DFT results

revPBE predicts that RuCoIr2Si8 (space group Cmmm) (remark: doubtful: it includes the strain energy of another functional's geometry) has a formation energy referenced to the Cmmm phases of RuCo3Si8 and RuIr3Si8 of 7.321 meV/atom.